Calculated properties

| Compound | Symmetry | Theory | Formation energy [eV/atom] |
|---|---|---|---|
| Tl3NbS4 | I-43m | r2SCAN+rVV10 | -0.8 |
| hexagonal GaPt3Te2 | P63/mmc, no. 194 | DFT-r2SCAN | -0.4 |
| cryolite-type YNa3Cl6 | - | r2SCAN+rVV10 | -2.4 |
| rutile-type FeO2 | - | DFT-r2SCAN | -1.4 |